Computed values

Task: estimate the an optimally tuned hybrid (PBE-based) result for orthorhombic ZnSiN2 (Pna21).
Answer: tuned percentage of short-range HF exchange 26.0 % and spread of the Wannier function used for tuning 1.36 Å²

Task: estimate the an optimally tuned hybrid (PBE-based) result for chalcopyrite CuGaSe2.
Answer: tuned percentage of short-range HF exchange 26.7 % and spread of the Wannier function used for tuning 3.65 Å²

Task: estimate the an optimally tuned hybrid (PBE-based) result for MgCd3S4 (P-43m).
Answer: tuned percentage of short-range HF exchange 32.1 % and spread of the Wannier function used for tuning 2.62 Å²

Q: What does an optimally tuned hybrid (PBE-based) give for orthorhombic BiSbSe3 (Pnma)?
A: The tuned percentage of short-range HF exchange is 22.2 % and the spread of the Wannier function used for tuning is 3.76 Å².

Q: What does an optimally tuned hybrid (PBE-based) give for GaAlSb2 (P-4m2)?
A: The tuned percentage of short-range HF exchange is 27.2 % and the spread of the Wannier function used for tuning is 3.92 Å².

Q: What does an optimally tuned hybrid (PBE-based) give for BiSbS3 (Pnma)?
A: The tuned percentage of short-range HF exchange is 19.8 % and the spread of the Wannier function used for tuning is 3.23 Å².

Task: estimate the an optimally tuned hybrid (PBE-based) result for HfGeTe4 (Cmc21).
Answer: tuned percentage of short-range HF exchange 24.2 % and spread of the Wannier function used for tuning 3.74 Å²

Task: estimate the an optimally tuned hybrid (PBE-based) result for orthorhombic Cu2CdGeS4.
Answer: tuned percentage of short-range HF exchange 26.0 % and spread of the Wannier function used for tuning 0.63 Å²

Q: What does an optimally tuned hybrid (PBE-based) give for ReTeSe (F-43m)?
A: The tuned percentage of short-range HF exchange is 17.9 % and the spread of the Wannier function used for tuning is 3.63 Å².

Task: estimate the an optimally tuned hybrid (PBE-based) result for Be2Ge2AsP3 (C2).
Answer: tuned percentage of short-range HF exchange 22.5 % and spread of the Wannier function used for tuning 2.84 Å²

Task: estimate the an optimally tuned hybrid (PBE-based) result for Cu2GaBS4 (I-4).
Answer: tuned percentage of short-range HF exchange 24.3 % and spread of the Wannier function used for tuning 4.40 Å²

Q: What does an optimally tuned hybrid (PBE-based) give for CuAlSiSe4 (I-4)?
A: The tuned percentage of short-range HF exchange is 34.0 % and the spread of the Wannier function used for tuning is 2.31 Å².

Q: What does an optimally tuned hybrid (PBE-based) give for LaGaTe2 (P21/m)?
A: The tuned percentage of short-range HF exchange is 23.7 % and the spread of the Wannier function used for tuning is 7.38 Å².

Task: estimate the an optimally tuned hybrid (PBE-based) result for zircon-type YAsO4 (I41/amd).
Answer: tuned percentage of short-range HF exchange 30.1 % and spread of the Wannier function used for tuning 1.79 Å²

Q: What does an optimally tuned hybrid (PBE-based) give for ScSbS3 (P21/m)?
A: The tuned percentage of short-range HF exchange is 26.8 % and the spread of the Wannier function used for tuning is 2.15 Å².

Task: estimate the an optimally tuned hybrid (PBE-based) result for Mg2Cd2Te3Se (C2).
Answer: tuned percentage of short-range HF exchange 40.1 % and spread of the Wannier function used for tuning 2.94 Å²